Boltzmann equation in r²SCAN predicts that V₂SiO₅ (space group P1̄) (temperature: 300) (remark: without scattering by spins) has an average κL (r2SCAN, 300 K) of 13.31 W/m-K, a r2SCAN BTE phonon thermal conductivity κph in the direction of poorest heat conduction at 300 K of 12.14 W/m-K and a ratio of κL in the most conductive direction to that in the least conductive at 300 K (Boltzmann transport, r²SCAN) of 1.21.